Relaxed structures from a DFT study of the reaction O-H* + Sn(hmds)2 → O-Sn(hmds)* + SiMe3(NHSiMe3) (first ligand exchange; hmds = bis(trimethylsilyl)amido) on hydroxylated rutile SnO2(110), with 4.7 terminal OH and 4.7 bridging OH per nm²

They can include metastable forms and reference structures, such as a clean host or a free molecule. Learned potentials proposed many of the starting structures, and made any amorphous part.

A slab (C12H60N2O108Si4Sn49), relaxed in r2SCAN+rVV10 with the first 90 atoms held:
235
Lattice="11.7086 0 0 4.0184 10.9974 0 0 0 35" pbc="T T F"
H 0.828 0.143 6.003
H 3.453 1.976 6.006
H 6.062 3.806 6
H 8.692 5.643 6.003
H 11.317 7.475 6.007
H 13.927 9.304 6.001
O 2.922 1.295 6.444
O 5.537 3.125 6.444
O 8.164 4.962 6.444
O 10.786 6.794 6.445
O 13.402 8.622 6.445
O 4.319 10.459 6.444
H 6.565 1.755 6.693
H 9.187 3.588 6.692
H 11.807 5.422 6.694
H 2.718 7.256 6.695
H 5.341 9.089 6.694
H 7.963 10.921 6.693
O 7.095 1.01 7.107
O 9.716 2.843 7.107
O 12.337 4.676 7.109
O 3.249 6.51 7.108
O 5.871 8.343 7.108
O 8.492 10.176 7.108
O 9.669 0.12 8.24
O 12.29 1.953 8.241
O 3.202 3.786 8.242
O 5.824 5.618 8.24
O 8.445 7.452 8.241
O 11.066 9.284 8.242
Sn 2.659 1.777 8.392
Sn 5.279 3.61 8.392
Sn 7.901 5.443 8.391
Sn 10.522 7.275 8.392
Sn 13.143 9.109 8.392
Sn 4.056 10.942 8.392
Sn 8.5 1.793 8.464
Sn 11.122 3.626 8.466
Sn 2.034 5.459 8.466
Sn 4.655 7.292 8.465
Sn 7.277 9.125 8.466
Sn 9.898 10.958 8.466
O 4.719 1.633 8.638
O 7.339 3.466 8.635
O 9.961 5.299 8.638
O 12.582 7.132 8.638
O 3.494 8.965 8.635
O 6.116 10.798 8.637
O 7.262 0.776 9.745
O 9.883 2.609 9.745
O 12.504 4.442 9.746
O 3.417 6.274 9.746
O 6.038 8.107 9.745
O 8.659 9.94 9.746
O 11.658 0.071 10.449
O 2.571 1.904 10.45
O 5.192 3.738 10.449
O 7.813 5.57 10.449
O 10.434 7.403 10.45
O 13.056 9.236 10.45
Sn 1.314 0.911 11.747
O 5.114 1.058 11.712
Sn 3.936 2.744 11.747
O 7.735 2.891 11.712
Sn 6.556 4.577 11.747
O 10.356 4.724 11.713
Sn 9.178 6.41 11.747
O 12.977 6.557 11.713
Sn 11.799 8.243 11.747
O 3.89 8.39 11.713
Sn 14.42 10.076 11.748
O 6.511 10.223 11.714
Sn 7.173 0.904 11.802
Sn 9.794 2.737 11.802
Sn 12.415 4.57 11.802
Sn 3.328 6.403 11.802
Sn 5.949 8.236 11.802
Sn 8.57 10.069 11.802
O 9.226 0.759 11.857
O 11.847 2.592 11.857
O 2.76 4.425 11.858
O 5.381 6.258 11.858
O 8.002 8.091 11.858
O 10.623 9.924 11.857
O 2.657 1.782 13.054
O 5.278 3.615 13.054
O 7.899 5.448 13.054
O 10.52 7.28 13.054
O 13.141 9.114 13.054
O 4.054 10.947 13.054
O 7.122 0.976 13.846
O 9.745 2.811 13.846
O 12.365 4.643 13.848
O 3.277 6.476 13.849
O 5.898 8.308 13.848
O 8.519 10.141 13.848
O 9.641 0.164 15.044
O 12.263 1.999 15.044
O 3.176 3.831 15.043
O 5.796 5.664 15.044
O 8.418 7.497 15.045
O 11.038 9.329 15.043
Sn 11.695 0.02 15.1
Sn 8.467 1.847 15.15
Sn 2.607 1.853 15.1
Sn 5.228 3.686 15.099
Sn 7.849 5.519 15.1
Sn 10.471 7.351 15.101
Sn 13.091 9.184 15.101
Sn 5.843 0.012 15.153
O 4.667 1.699 15.19
O 7.288 3.532 15.19
Sn 11.089 3.68 15.156
O 9.909 5.365 15.191
Sn 13.709 5.512 15.155
O 12.53 7.198 15.194
Sn 4.62 7.345 15.156
O 3.441 9.031 15.192
Sn 7.242 9.178 15.156
O 6.064 10.864 15.192
O 7.212 0.849 16.447
O 9.834 2.679 16.447
O 12.454 4.52 16.456
O 3.363 6.349 16.455
O 5.987 8.183 16.453
O 8.608 10.014 16.455
O 11.607 0.145 17.155
O 2.52 1.982 17.156
O 5.139 3.814 17.154
O 7.759 5.651 17.156
O 10.385 7.48 17.16
O 12.999 9.309 17.158
O 7.69 2.958 18.25
O 5.062 1.12 18.261
O 10.3 4.786 18.252
O 12.928 6.618 18.289
O 3.839 8.452 18.258
O 6.458 10.286 18.266
Sn 1.281 0.962 18.435
Sn 3.905 2.797 18.435
Sn 6.525 4.626 18.433
Sn 9.143 6.46 18.436
Sn 11.764 8.292 18.444
Sn 14.386 10.123 18.433
Sn 7.124 0.978 18.497
Sn 9.744 2.809 18.502
Sn 12.362 4.643 18.516
Sn 3.28 6.476 18.514
Sn 5.898 8.309 18.51
Sn 8.519 10.144 18.515
O 9.201 0.801 18.659
O 11.82 2.632 18.657
O 2.731 4.47 18.678
O 5.357 6.3 18.661
O 7.975 8.135 18.667
O 10.597 9.969 18.675
O 2.689 1.749 19.792
O 5.313 3.578 19.79
O 7.929 5.407 19.797
O 10.549 7.238 19.799
O 13.175 9.071 19.796
O 4.08 10.909 19.796
H 3.213 0.997 20.21
H 5.849 2.822 20.193
H 8.459 4.664 20.211
H 11.074 6.484 20.209
H 13.706 8.329 20.214
H 4.617 10.162 20.202
O 6.869 1.523 20.421
O 9.513 3.295 20.457
O 12.037 5.077 20.467
O 3.061 6.993 20.461
O 5.625 8.79 20.461
O 8.234 10.624 20.463
H 11.421 4.418 20.824
H 6.431 0.839 20.945
H 9.02 2.599 20.917
H 5.065 8.119 20.879
H 7.68 9.952 20.887
H 2.657 6.278 20.972
H 9.58 0.49 21.502
H 2.698 3.65 21.646
H 4.005 4.783 21.948
H 12.446 10.386 22.245
C 9.023 0.289 22.422
H 4.832 1.45 22.399
C 3.185 4.24 22.429
H 8.329 1.115 22.587
H 4.175 9.706 22.564
H 6.034 2.726 22.672
H 2.456 4.964 22.804
Sn 1.33 1.409 23.147
C 5.247 2.134 23.147
H 8.873 3.545 23.121
H 11.767 4.524 23.346
H 14.654 8.704 23.312
C 3.583 9.58 23.475
Si 3.888 3.221 23.841
Si 10.192 0.072 23.863
H 5.71 1.523 23.925
N 11.187 1.48 24.113
C 8.855 3.354 24.197
H 4.268 9.335 24.291
H 8.115 2.575 24.391
C 11.654 4.4 24.429
H 5.348 5.077 24.5
N 2.629 2.256 24.558
H 8.502 4.266 24.689
Si 10.567 2.931 24.848
H 11.186 5.313 24.808
H 12.652 4.324 24.862
C 4.625 4.457 25.04
H 12.664 9.722 25.225
H 3.858 5.121 25.445
C 13.205 10.659 25.389
H 8.443 0.429 25.617
H 5.9 10.38 25.819
H 4.738 0.171 25.866
H 5.151 3.999 25.879
Si 2.774 1.671 26.19
H 0.574 0.456 26.327
H 13.835 10.53 26.271
H 5.284 1.764 26.394
C 1.627 0.218 26.48
C 4.503 1.012 26.523
C 10.411 2.783 26.71
H 9.61 2.093 26.983
H 10.169 3.756 27.147
H 11.326 2.428 27.183
H 1.535 3.591 27.212
C 2.433 3.019 27.449
H 3.266 3.722 27.503
H 5.769 10.857 27.506
H 4.566 0.653 27.554
H 2.302 2.59 28.447

A slab (C6H41NO108Si2Sn49), relaxed in r2SCAN+rVV10 with the first 90 atoms held:
207
Lattice="11.7086 0 0 4.0184 10.9974 0 0 0 35" pbc="T T F"
H 0.828 0.143 6.003
H 3.453 1.976 6.006
H 6.062 3.806 6
H 8.692 5.643 6.003
H 11.317 7.475 6.007
H 13.927 9.304 6.001
O 2.922 1.295 6.444
O 5.537 3.125 6.444
O 8.164 4.962 6.444
O 10.786 6.794 6.445
O 13.402 8.622 6.445
O 4.319 10.459 6.444
H 6.565 1.755 6.693
H 9.187 3.588 6.692
H 11.807 5.422 6.694
H 2.718 7.256 6.695
H 5.341 9.089 6.694
H 7.963 10.921 6.693
O 7.095 1.01 7.107
O 9.716 2.843 7.107
O 12.337 4.676 7.109
O 3.249 6.51 7.108
O 5.871 8.343 7.108
O 8.492 10.176 7.108
O 9.669 0.12 8.24
O 12.29 1.953 8.241
O 3.202 3.786 8.242
O 5.824 5.619 8.24
O 8.445 7.452 8.241
O 11.066 9.284 8.242
Sn 2.659 1.777 8.392
Sn 5.279 3.61 8.392
Sn 7.901 5.443 8.391
Sn 10.522 7.275 8.392
Sn 13.143 9.109 8.392
Sn 4.056 10.942 8.392
Sn 8.5 1.793 8.464
Sn 11.122 3.626 8.466
Sn 2.034 5.459 8.466
Sn 4.655 7.292 8.465
Sn 7.277 9.125 8.466
Sn 9.898 10.958 8.466
O 4.719 1.633 8.638
O 7.339 3.466 8.635
O 9.961 5.299 8.638
O 12.582 7.132 8.639
O 3.494 8.965 8.635
O 6.116 10.798 8.637
O 7.262 0.776 9.745
O 9.883 2.609 9.745
O 12.504 4.442 9.746
O 3.417 6.274 9.745
O 6.038 8.107 9.745
O 8.659 9.94 9.746
O 11.658 0.071 10.449
O 2.571 1.904 10.45
O 5.192 3.738 10.449
O 7.813 5.571 10.449
O 10.434 7.403 10.45
O 13.055 9.236 10.45
Sn 1.314 0.911 11.747
O 5.114 1.058 11.712
Sn 3.936 2.744 11.747
O 7.735 2.891 11.712
Sn 6.556 4.577 11.747
O 10.356 4.724 11.713
Sn 9.178 6.41 11.747
O 12.977 6.557 11.713
Sn 11.799 8.243 11.747
O 3.89 8.39 11.713
Sn 14.42 10.076 11.748
O 6.511 10.223 11.714
Sn 7.173 0.905 11.802
Sn 9.794 2.737 11.802
Sn 12.415 4.57 11.802
Sn 3.328 6.403 11.802
Sn 5.949 8.236 11.802
Sn 8.57 10.069 11.802
O 9.226 0.759 11.857
O 11.847 2.592 11.857
O 2.76 4.425 11.857
O 5.381 6.258 11.858
O 8.002 8.091 11.858
O 10.623 9.924 11.857
O 2.657 1.782 13.054
O 5.278 3.615 13.054
O 7.899 5.448 13.054
O 10.52 7.281 13.055
O 13.141 9.114 13.055
O 4.054 10.947 13.054
O 7.121 0.975 13.849
O 9.743 2.809 13.848
O 12.363 4.641 13.846
O 3.278 6.469 13.845
O 5.902 8.305 13.844
O 8.528 10.14 13.849
O 9.644 0.165 15.047
O 12.262 1.997 15.046
O 5.797 5.665 15.047
O 8.419 7.496 15.045
Sn 11.697 0.018 15.101
Sn 2.604 1.847 15.108
Sn 5.228 3.684 15.099
O 3.173 3.826 15.058
Sn 7.851 5.517 15.101
Sn 13.705 5.509 15.148
Sn 4.622 7.345 15.145
Sn 10.472 7.351 15.1
Sn 7.246 9.177 15.142
Sn 13.096 9.186 15.105
O 11.04 9.331 15.059
Sn 5.845 0.014 15.162
O 4.663 1.697 15.194
Sn 8.466 1.845 15.154
O 7.288 3.532 15.191
Sn 11.086 3.677 15.156
O 9.909 5.364 15.19
O 12.531 7.199 15.192
O 3.446 9.027 15.182
O 6.067 10.858 15.187
O 12.452 4.52 16.448
O 3.366 6.352 16.439
O 5.986 8.196 16.447
O 7.206 0.861 16.455
O 9.83 2.683 16.453
O 8.591 10.017 16.459
O 11.629 0.124 17.155
O 2.511 1.937 17.175
O 5.145 3.804 17.154
O 7.761 5.649 17.158
O 10.38 7.481 17.156
O 13.035 9.31 17.165
O 5.052 1.112 18.258
O 7.689 2.958 18.284
O 10.305 4.792 18.253
O 12.93 6.619 18.26
O 3.856 8.443 18.291
Sn 3.898 2.787 18.425
Sn 6.526 4.622 18.439
Sn 9.148 6.458 18.437
Sn 11.778 8.294 18.425
O 6.463 10.266 18.401
Sn 1.255 0.95 18.477
Sn 7.12 0.981 18.514
Sn 9.748 2.812 18.511
Sn 12.362 4.646 18.505
Sn 3.279 6.462 18.484
Sn 5.901 8.293 18.493
Sn 8.536 10.132 18.515
Sn 14.41 10.134 18.465
O 2.73 4.459 18.64
O 5.358 6.29 18.644
O 10.613 9.962 18.636
O 9.188 0.81 18.665
O 11.822 2.648 18.653
O 7.972 8.129 18.689
O 2.68 1.772 19.817
O 5.302 3.573 19.791
O 7.928 5.416 19.799
O 10.553 7.253 19.792
O 13.18 9.071 19.795
O 4.051 10.932 19.807
H 5.832 2.82 20.201
H 8.461 4.674 20.215
H 11.085 6.512 20.209
H 13.704 8.346 20.237
H 3.19 1.059 20.275
O 3.045 6.889 20.444
O 6.795 1.426 20.459
O 9.535 3.358 20.453
O 12.106 5.126 20.459
O 5.591 8.465 20.541
O 8.418 10.625 20.481
H 6.165 0.771 20.803
H 4.937 7.779 20.782
H 11.529 4.462 20.867
H 2.511 6.202 20.869
H 9.147 2.649 20.982
H 8.212 9.868 21.04
H 9.579 0.563 21.166
Sn 4.994 10.256 21.641
H 11.584 9.568 21.968
H 4.91 6.134 22.058
C 9.657 0.664 22.249
H 12.424 8.049 22.253
H 10.516 1.303 22.48
H 8.757 1.182 22.597
H 6.228 7.141 22.671
C 12.194 9.021 22.691
N 3.512 9.172 22.665
C 5.278 6.672 22.934
Si 13.748 10.002 23.114
H 13.81 6.299 23.318
H 11.587 8.844 23.583
H 5.495 5.924 23.703
Si 4.022 7.844 23.693
C 2.556 6.785 24.186
H 13.477 7.334 24.703
H 2.904 5.997 24.859
C 13.667 10.411 24.947
H 5.745 9.095 24.971
H 12.745 10.969 25.136
C 4.872 8.492 25.238
H 10.486 0.043 25.258
H 13.651 9.531 25.592
H 5.229 7.662 25.854
H 4.224 9.113 25.857

A slab (C6H41NO108Si2Sn49), relaxed in r2SCAN+rVV10 with the first 90 atoms held:
207
Lattice="11.7086 0 0 4.0184 10.9974 0 0 0 35" pbc="T T F"
H 0.828 0.143 6.003
H 3.453 1.976 6.006
H 6.062 3.806 6
H 8.692 5.643 6.003
H 11.317 7.475 6.007
H 13.927 9.304 6.001
O 2.922 1.295 6.444
O 5.537 3.125 6.444
O 8.164 4.962 6.444
O 10.786 6.794 6.445
O 13.402 8.622 6.445
O 4.319 10.459 6.444
H 6.565 1.755 6.693
H 9.187 3.588 6.692
H 11.807 5.422 6.694
H 2.718 7.256 6.695
H 5.341 9.089 6.694
H 7.963 10.921 6.693
O 7.095 1.01 7.107
O 9.716 2.843 7.107
O 12.337 4.676 7.109
O 3.249 6.51 7.108
O 5.871 8.343 7.108
O 8.492 10.176 7.108
O 9.669 0.12 8.24
O 12.29 1.953 8.241
O 3.202 3.786 8.242
O 5.824 5.619 8.24
O 8.445 7.452 8.241
O 11.066 9.284 8.242
Sn 2.659 1.777 8.392
Sn 5.279 3.61 8.392
Sn 7.901 5.443 8.391
Sn 10.522 7.275 8.392
Sn 13.143 9.109 8.392
Sn 4.056 10.942 8.392
Sn 8.5 1.793 8.464
Sn 11.122 3.626 8.466
Sn 2.034 5.459 8.466
Sn 4.655 7.292 8.465
Sn 7.277 9.125 8.466
Sn 9.898 10.958 8.466
O 4.719 1.633 8.638
O 7.339 3.466 8.635
O 9.961 5.299 8.638
O 12.582 7.132 8.639
O 3.494 8.965 8.635
O 6.116 10.798 8.637
O 7.262 0.776 9.745
O 9.883 2.609 9.745
O 12.504 4.442 9.746
O 3.417 6.274 9.745
O 6.038 8.107 9.745
O 8.659 9.94 9.746
O 11.658 0.071 10.449
O 2.571 1.904 10.45
O 5.192 3.738 10.449
O 7.813 5.571 10.449
O 10.434 7.403 10.45
O 13.055 9.236 10.45
Sn 1.314 0.911 11.747
O 5.114 1.058 11.712
Sn 3.936 2.744 11.747
O 7.735 2.891 11.712
Sn 6.556 4.577 11.747
O 10.356 4.724 11.713
Sn 9.178 6.41 11.747
O 12.977 6.557 11.713
Sn 11.799 8.243 11.747
O 3.89 8.39 11.713
Sn 14.42 10.076 11.748
O 6.511 10.223 11.714
Sn 7.173 0.905 11.802
Sn 9.794 2.737 11.802
Sn 12.415 4.57 11.802
Sn 3.328 6.403 11.802
Sn 5.949 8.236 11.802
Sn 8.57 10.069 11.802
O 9.226 0.759 11.857
O 11.847 2.592 11.857
O 2.76 4.425 11.857
O 5.381 6.258 11.858
O 8.002 8.091 11.858
O 10.623 9.924 11.857
O 2.657 1.782 13.054
O 5.278 3.615 13.054
O 7.899 5.448 13.054
O 10.52 7.281 13.055
O 13.141 9.114 13.055
O 4.054 10.947 13.054
O 7.121 0.975 13.848
O 9.744 2.81 13.848
O 12.362 4.64 13.846
O 3.279 6.469 13.844
O 5.903 8.305 13.845
O 8.527 10.139 13.849
O 9.642 0.165 15.045
O 12.263 1.998 15.045
O 5.797 5.665 15.048
O 8.419 7.496 15.044
Sn 11.696 0.018 15.101
Sn 2.604 1.848 15.108
Sn 5.228 3.684 15.097
O 3.172 3.826 15.056
Sn 7.851 5.517 15.101
Sn 13.705 5.509 15.145
Sn 4.623 7.346 15.145
Sn 10.472 7.35 15.1
Sn 7.246 9.177 15.144
Sn 13.096 9.186 15.106
O 11.04 9.33 15.06
Sn 5.844 0.014 15.161
O 4.663 1.697 15.193
Sn 8.466 1.845 15.153
O 7.287 3.533 15.19
Sn 11.086 3.677 15.158
O 9.909 5.364 15.19
O 12.531 7.199 15.192
O 3.446 9.027 15.178
O 6.066 10.859 15.189
O 3.364 6.351 16.436
O 5.988 8.196 16.45
O 7.205 0.861 16.452
O 9.831 2.682 16.453
O 12.452 4.522 16.451
O 8.591 10.017 16.46
O 11.626 0.126 17.153
O 2.511 1.942 17.175
O 5.143 3.805 17.151
O 7.762 5.651 17.159
O 10.381 7.477 17.158
O 13.037 9.306 17.166
O 5.05 1.113 18.261
O 7.689 2.958 18.272
O 10.301 4.787 18.26
O 12.933 6.62 18.271
O 3.858 8.447 18.274
Sn 3.899 2.792 18.425
Sn 6.527 4.62 18.434
Sn 9.148 6.455 18.442
Sn 11.777 8.294 18.425
O 6.466 10.266 18.409
Sn 1.252 0.95 18.473
Sn 7.118 0.982 18.509
Sn 9.747 2.805 18.512
Sn 12.362 4.647 18.511
Sn 3.28 6.467 18.477
Sn 5.901 8.291 18.499
Sn 8.538 10.131 18.517
Sn 14.409 10.135 18.47
O 5.356 6.287 18.633
O 10.614 9.963 18.629
O 9.184 0.805 18.658
O 11.822 2.649 18.652
O 2.733 4.469 18.653
O 7.971 8.127 18.697
O 2.677 1.786 19.813
O 5.304 3.575 19.79
O 7.927 5.409 19.801
O 10.556 7.25 19.795
O 13.17 9.066 19.803
O 4.055 10.932 19.805
H 5.836 2.821 20.196
H 8.455 4.663 20.216
H 11.089 6.501 20.207
H 13.706 8.328 20.214
H 3.178 1.083 20.29
O 3.085 6.986 20.427
O 6.805 1.445 20.452
O 9.514 3.314 20.46
O 12.084 5.123 20.46
O 5.569 8.445 20.548
O 8.439 10.61 20.485
H 4.81 7.85 20.744
H 6.193 0.78 20.812
H 9.075 2.603 20.948
H 11.51 4.456 20.865
H 2.67 6.291 20.955
H 8.307 9.839 21.049
H 9.438 0.16 21.222
Sn 5.15 10.32 21.603
H 10.439 1.202 22.244
H 4.644 6.058 22.245
C 9.643 0.449 22.252
H 12.534 8.348 22.331
H 8.742 0.936 22.637
H 6.91 8.037 22.697
N 3.867 9.279 22.896
H 3.158 6.118 23.207
C 4.239 6.284 23.233
C 12.69 8.739 23.338
Si 14.069 10.006 23.38
C 6.523 8.204 23.705
H 11.748 9.178 23.677
Si 4.652 8.018 23.815
H 4.663 5.56 23.934
H 12.909 7.893 23.995
H 6.872 9.177 24.062
H 6.981 7.445 24.346
C 14.112 10.772 25.095
H 9.228 0.433 25.209
H 10.989 0.386 25.232
C 4.222 8.06 25.638
H 3.164 7.866 25.827
H 14.079 10.045 25.905
H 4.789 7.268 26.136
H 4.482 9.007 26.112

A slab (C6H41NO108Si2Sn49), relaxed in r2SCAN+rVV10 with the first 90 atoms held:
207
Lattice="11.7086 0 0 4.0184 10.9974 0 0 0 35" pbc="T T F"
H 0.828 0.143 6.003
H 3.453 1.976 6.006
H 6.062 3.806 6
H 8.692 5.643 6.003
H 11.317 7.475 6.007
H 13.927 9.304 6.001
O 2.922 1.295 6.444
O 5.537 3.125 6.444
O 8.164 4.962 6.444
O 10.786 6.794 6.445
O 13.402 8.622 6.445
O 4.319 10.459 6.444
H 6.565 1.755 6.693
H 9.187 3.588 6.692
H 11.807 5.422 6.694
H 2.718 7.256 6.695
H 5.341 9.089 6.694
H 7.963 10.921 6.693
O 7.095 1.01 7.107
O 9.716 2.843 7.107
O 12.337 4.676 7.109
O 3.249 6.51 7.108
O 5.871 8.343 7.108
O 8.492 10.176 7.108
O 9.669 0.12 8.24
O 12.29 1.953 8.241
O 3.202 3.786 8.242
O 5.824 5.619 8.24
O 8.445 7.452 8.241
O 11.066 9.284 8.242
Sn 2.659 1.777 8.392
Sn 5.279 3.61 8.392
Sn 7.901 5.443 8.391
Sn 10.522 7.275 8.392
Sn 13.143 9.109 8.392
Sn 4.056 10.942 8.392
Sn 8.5 1.793 8.464
Sn 11.122 3.626 8.466
Sn 2.034 5.459 8.466
Sn 4.655 7.292 8.465
Sn 7.277 9.125 8.466
Sn 9.898 10.958 8.466
O 4.719 1.633 8.638
O 7.339 3.466 8.635
O 9.961 5.299 8.638
O 12.582 7.132 8.639
O 3.494 8.965 8.635
O 6.116 10.798 8.637
O 7.262 0.776 9.745
O 9.883 2.609 9.745
O 12.504 4.442 9.746
O 3.417 6.274 9.745
O 6.038 8.107 9.745
O 8.659 9.94 9.746
O 11.658 0.071 10.449
O 2.571 1.904 10.45
O 5.192 3.738 10.449
O 7.813 5.571 10.449
O 10.434 7.403 10.45
O 13.055 9.236 10.45
Sn 1.314 0.911 11.747
O 5.114 1.058 11.712
Sn 3.936 2.744 11.747
O 7.735 2.891 11.712
Sn 6.556 4.577 11.747
O 10.356 4.724 11.713
Sn 9.178 6.41 11.747
O 12.977 6.557 11.713
Sn 11.799 8.243 11.747
O 3.89 8.39 11.713
Sn 14.42 10.076 11.748
O 6.511 10.223 11.714
Sn 7.173 0.905 11.802
Sn 9.794 2.737 11.802
Sn 12.415 4.57 11.802
Sn 3.328 6.403 11.802
Sn 5.949 8.236 11.802
Sn 8.57 10.069 11.802
O 9.226 0.759 11.857
O 11.847 2.592 11.857
O 2.76 4.425 11.857
O 5.381 6.258 11.858
O 8.002 8.091 11.858
O 10.623 9.924 11.857
O 2.657 1.782 13.054
O 5.278 3.615 13.054
O 7.899 5.448 13.054
O 10.52 7.281 13.055
O 13.141 9.114 13.055
O 4.054 10.947 13.054
O 7.12 0.974 13.849
O 9.744 2.809 13.847
O 12.363 4.641 13.845
O 3.279 6.469 13.843
O 5.903 8.305 13.843
O 8.528 10.14 13.849
O 9.643 0.164 15.048
O 12.262 1.997 15.046
O 5.797 5.664 15.047
O 8.42 7.497 15.044
Sn 11.696 0.018 15.105
Sn 2.604 1.847 15.109
Sn 5.228 3.683 15.098
O 3.172 3.825 15.056
Sn 7.852 5.517 15.099
Sn 13.706 5.508 15.144
Sn 4.623 7.345 15.143
Sn 10.473 7.351 15.101
Sn 7.247 9.177 15.141
Sn 13.097 9.185 15.11
O 11.042 9.331 15.062
Sn 5.845 0.014 15.163
O 4.663 1.696 15.193
Sn 8.466 1.844 15.151
O 7.288 3.531 15.189
Sn 11.087 3.678 15.156
O 9.911 5.365 15.186
O 12.532 7.199 15.195
O 3.446 9.026 15.181
O 6.066 10.858 15.188
O 9.831 2.681 16.45
O 12.454 4.522 16.449
O 3.364 6.351 16.434
O 5.987 8.198 16.444
O 7.207 0.859 16.453
O 8.591 10.016 16.459
O 11.626 0.124 17.16
O 2.509 1.936 17.177
O 5.142 3.801 17.151
O 7.765 5.649 17.152
O 10.384 7.481 17.158
O 13.037 9.308 17.176
O 10.306 4.792 18.238
O 5.051 1.111 18.257
O 7.688 2.956 18.272
O 12.938 6.622 18.281
O 3.853 8.445 18.282
Sn 3.897 2.786 18.426
Sn 6.528 4.62 18.43
Sn 9.148 6.457 18.437
Sn 11.778 8.293 18.432
O 6.464 10.262 18.405
Sn 1.253 0.947 18.482
Sn 7.119 0.981 18.511
Sn 9.747 2.814 18.504
Sn 12.362 4.645 18.507
Sn 3.285 6.461 18.474
Sn 5.9 8.291 18.49
Sn 8.536 10.131 18.516
Sn 14.409 10.136 18.481
O 2.73 4.46 18.646
O 5.363 6.288 18.615
O 10.613 9.962 18.636
O 9.188 0.812 18.666
O 11.82 2.646 18.657
O 7.971 8.129 18.69
O 2.681 1.77 19.819
O 5.303 3.575 19.786
O 7.924 5.416 19.791
O 10.556 7.246 19.796
O 13.159 9.082 19.824
O 4.063 10.92 19.816
H 5.833 2.822 20.196
H 8.462 4.67 20.203
H 11.089 6.494 20.201
H 3.193 1.056 20.275
H 13.689 8.376 20.275
O 9.519 3.383 20.437
O 3.135 6.907 20.436
O 6.8 1.437 20.454
O 12.08 5.12 20.454
O 5.559 8.416 20.539
O 8.419 10.626 20.481
H 4.858 7.755 20.726
H 6.185 0.775 20.813
H 11.489 4.461 20.851
H 2.67 6.213 20.922
H 9.129 2.675 20.967
H 8.207 9.871 21.041
H 9.293 0.469 21.246
Sn 5.031 10.207 21.641
H 10.633 1.381 21.962
H 5.213 6.321 22.129
C 9.728 0.809 22.186
H 13.21 6.945 22.571
H 9.016 1.491 22.663
N 3.484 9.271 22.722
H 11.968 9.178 22.778
H 2.549 5.592 23.005
C 5.253 6.83 23.093
H 6.149 7.455 23.106
C 13.921 6.586 23.315
Si 14.035 10.402 23.384
Si 3.682 7.746 23.562
C 12.381 9.59 23.703
H 5.395 6.055 23.853
H 11.679 10.342 24.076
H 13.369 6.453 24.249
H 12.424 8.787 24.44
H 11.595 0.724 24.769
C 10.624 0.25 24.947
H 9.926 1.043 25.23
C 3.824 7.993 25.421
H 4.637 8.669 25.693
H 14.754 10.583 25.802
H 4.028 7.023 25.883
H 14.613 8.374 25.87
